DFT results

r²SCAN predicts that orthorhombic Mn2Pt3Cu3 [Pmmm] (remark: metallic, and in good metals electrons carry most of the heat) has a bulk over shear modulus of 2.44, a longitudinal sound speed of 4.56 km/s, a transverse sound speed of 2.35 km/s, a mean sound speed of 2.63 km/s, a Debye temperature of 327 K and a minimum lattice thermal conductivity of 0.90 W/(m K).

r²SCAN gives trigonal Hf3ZrAs4 [P3m1] (remark: metallic, and in good metals electrons carry most of the heat) a bulk over shear modulus of 1.85, a longitudinal sound speed of 4.86 km/s, a transverse sound speed of 2.73 km/s, a mean sound speed of 3.03 km/s, a Debye temperature of 333 K and a minimum lattice thermal conductivity of 0.78 W/(m K).

r²SCAN predicts that Sr2CuGe2 [C2/m] (remark: metallic, and in good metals electrons carry most of the heat) has a bulk over shear modulus of 1.62, a longitudinal sound speed of 4.17 km/s, a transverse sound speed of 2.43 km/s, a mean sound speed of 2.69 km/s, a Debye temperature of 273 K and a minimum lattice thermal conductivity of 0.58 W/(m K).

r²SCAN+rVV10 gives triclinic C11H8Cl2N2OS [P-1] a bulk over shear modulus of 2.03, a longitudinal sound speed of 3.43 km/s, a transverse sound speed of 1.87 km/s, a mean sound speed of 2.08 km/s, a Debye temperature of 275 K and a minimum lattice thermal conductivity of 0.78 W/(m K).

r²SCAN predicts that V3W2 [C2/m] (remark: metallic, and in good metals electrons carry most of the heat) has a bulk over shear modulus of 4.05, a longitudinal sound speed of 5.15 km/s, a transverse sound speed of 2.22 km/s, a mean sound speed of 2.51 km/s, a Debye temperature of 308 K and a minimum lattice thermal conductivity of 0.91 W/(m K).

r²SCAN gives Ta2MnFe [P4/mmm] (remark: metallic, and in good metals electrons carry most of the heat) a bulk over shear modulus of 2.32, a longitudinal sound speed of 5.17 km/s, a transverse sound speed of 2.71 km/s, a mean sound speed of 3.03 km/s, a Debye temperature of 372 K and a minimum lattice thermal conductivity of 1.0 W/(m K).

r²SCAN+rVV10 predicts that MgGa2Se4 [P-42m] has a bulk over shear modulus of 2.04, a longitudinal sound speed of 4.05 km/s, a transverse sound speed of 2.20 km/s, a mean sound speed of 2.46 km/s, a Debye temperature of 250 K and a minimum lattice thermal conductivity of 0.55 W/(m K).

r²SCAN predicts that MgHfF6 [R-3] has a bulk over shear modulus of 0.47, a longitudinal sound speed of 3.19 km/s, a transverse sound speed of 2.37 km/s, a mean sound speed of 2.55 km/s, a Debye temperature of 308 K and a minimum lattice thermal conductivity of 0.72 W/(m K).